First-principles data

According to vdW-DF3-opt1, TaPt<sub>2</sub>Se<sub>6</sub> [No. 164] has a DOS within ~0.4 eV of E<sub>F</sub> of 0.285 states/eV per atom.

At the DFT-r2SCAN level, VNi [Pmma] shows a cell volume per atom of 12 A^3/atom.

At the rVV10 level, a two-dimensional structure of PoBiBr [No. 156] (2L) shows a calculated energy gap of 0.5 eV.

According to DFT-r2SCAN, a slab model of the (100) surface of CaPd<sub>4</sub>In<sub>2</sub> (thickness ≈ 12 Å, indices referred to the ordered cell) has a DOS within ~0.2 eV of E<sub>F</sub> of 0.376 states/eV per atom.

At the SOGGA level, the (10-10) facet of kotulskite (PdTe) (14.4-Å-thick slab) shows a DOS within ~0.2 eV of E<sub>F</sub> of 0.467 states/eV per atom.

According to r²SCAN+SOC, Zr substituting for Ta in TaCo2Cu [P4/mmm] (1 in 8) (remark: doubtful: the average over energy may be far from the value at the Fermi level itself, and can even change the other way) has a DOS within ~0.4 eV of E<sub>F</sub> of 0.408 states/eV per atom.

At the DFT (LDA) level, SrH<sub>2</sub>S<sub>2</sub> [No. 164] shows a directional harmonic mean hole mass ⟨1/m<sub>h</sub>*⟩⁻¹ of 0.809 m0.

According to PBEsol+SOC, GdZnAsO(100) [No. 129] (5.9-Å-thick slab) has a magnetic moment per atom of 1.7 μB/atom.

According to DFT-PBEsol, Ga<sub>2</sub>AlP<sub>2</sub>Sb(010) [No. 44] (12.0-Å-thick slab) has a surface energy of 0.8 J m-2.

According to SevenNet-0 (machine-learned potential), Na<sub>2</sub>ThP<sub>2</sub>(11-20) [No. 164] (10.9-Å-thick slab) has a surface energy of 0.8 J m-2.

According to DFT-PBEsol, the (110) surface of Fe2IrAl3 [P4/mmm] (6.2 Å film) has a DOS within ~0.2 eV of E<sub>F</sub> of 0.877 states/eV per atom, a spin polarization near the Fermi level of -58.64 % and a largest on-site spin moment of 1.872 μ_B.

According to rev-vdW-DF2, a sheet of CuCN2 [Cmcm] (2 layers) (remark: doubtful) has a cleaving energy of 0.4 J m-2.

According to rVV10, NbSn<sub>2</sub>S<sub>6</sub> [No. 12] has a bulk modulus B<sub>0</sub> of 37 GPa.

According to r²SCAN+D3(BJ)-ATM, the neutral P vacancy in a sheet of ZnPS<sub>3</sub> (30-atom supercell, elemental reference states) has a defect formation enthalpy ΔH<sub>f</sub> of 2.5 eV.

At the DFT-r2SCAN level, an Y substitutional on La in LaCuHf<sub>2</sub>N<sub>4</sub> [No. 63] (1/6 substitution) shows a calculated maximum gap around the Fermi energy of 0.439 eV and a calculated occupied-unoccupied gap of 0.439 eV.

At the r²SCAN+SOC level, Ca<sub>2</sub>Pd<sub>3</sub>AuSi<sub>4</sub> [No. 115] shows a DOS within ~0.4 eV of E<sub>F</sub> of 0.443 states/eV per atom.

According to r²SCAN+SOC, ZrCuGa(100) [No. 62] (12.9-Å-thick slab) (remark: doubtful: it includes the strain energy of another functional's geometry) has a surface energy of 2.1 J m-2.

According to AM05, a Sn substitutional on In (site 1 of 2) in In<sub>2</sub>AlP<sub>3</sub> [No. 20] (1/8 substitution) (remark: doubtful: it includes the strain energy of another functional's geometry) has a ΔE<sub>sub</sub> of 1.0 eV.

According to optB88-vdW, a neutral interstitial Li atom in NbSi<sub>4</sub>C<sub>5</sub> [No. 156] (70 atoms/cell) has a DOS within ~0.4 eV of E<sub>F</sub> of 0.205 states/eV per atom.

According to DFT-r2SCAN, RhSn<sub>4</sub> [No. 125] has a unit cell dimension a of 6.324 Å, a c-axis length of 5.822 Å, a density of 8.242 g/cm^3, a ⟨d<sub>NN</sub>⟩ of 2.756 Å and a shortest interatomic distance d<sub>min</sub> of 2.756 Å.

At the DFT-HSE06 level, InSn<sub>5</sub>(010) [No. 65] (21.6-Å-thick slab) shows a calculated energy gap of 0.0 eV.

According to DFT (LDA), Y<sub>2</sub>ZrIr<sub>3</sub>(10-10) [No. 194] (9.8-Å-thick slab) has a DOS within ~0.2 eV of E<sub>F</sub> of 0.705 states/eV per atom.

According to BEEF-vdW, the neutral Cd vacancy in CdSnAs<sub>2</sub> [No. 115] (32-atom supercell, elemental reference states) (remark: doubtful) has a defect formation enthalpy ΔH<sub>f</sub> of 1.6 eV.

According to DFT-HSE06, Ti<sub>3</sub>WGeSi<sub>7</sub> [No. 3] has a DOS within ~0.4 eV of E<sub>F</sub> of 0.228 states/eV per atom.

At the DD-r²SCANH level, a Se substitutional on Si in Mg<sub>2</sub>Si [No. 225] (1/16 substitution) (remark: doubtful) shows a total magnetic moment per cell of 0.000 μ_B.

According to vdW-DF2, a neutral Ir-on-Mo antisite defect (next to 3 Ir, 10 Mo and 1 Pt) in Mo<sub>12</sub>Ir<sub>2</sub>PtAl [No. 25] (32 atoms/cell) has a DOS within ~0.4 eV of E<sub>F</sub> of 0.855 states/eV per atom.

According to DFT-r2SCAN, a Mo substitutional on Ti in ilmenite NiTiO<sub>3</sub> (1/8 substitution) (remark: not the ground state; doubtful) has a ΔE<sub>sub</sub> of 4.3 eV.

At the DFT-PBEsol level, an Al substitutional on Pt in Ba<sub>2</sub>PtZn<sub>3</sub>Ga<sub>4</sub> [No. 115] (1/4 substitution) (remark: doubtful) shows a ΔE<sub>sub</sub> of 0.7 eV.

At the r²SCAN+SOC level, a S substitutional on Sb (site 4 of 4) in HgGa<sub>4</sub>Sb<sub>4</sub>Se [No. 8] (1/12 substitution) (remark: doubtful: it includes the strain energy of another functional's geometry) shows a ΔE<sub>sub</sub> of 0.3 eV.

At the optPBE-vdW level, Co<sub>4</sub>Ga [No. 87] shows a cell volume per atom of 11 A^3/atom.

At the N12 level, a (11-20) film of ScInAl (about 14 Å thick) shows a DOS within ~0.2 eV of E<sub>F</sub> of 0.542 states/eV per atom.

At the DFT-r2SCAN level, HfS(110) [No. 109] (8.3-Å-thick slab) shows a surface energy of 1.7 J m-2.